Calculated properties

compound	space group	case	method	remark	direct MPE hole capture cross section at 300 K (initial charge 0) [cm²]
3C-SiC	F-43m	vacancy of C, net spin 1 μB at charge +1 and 0 μB at charge 0	HISS + one-dimensional multiphonon theory with HSE06 coupling	a lower electronic state was found; such values missed their lab check badly, and real capture can be far faster	1.8e-20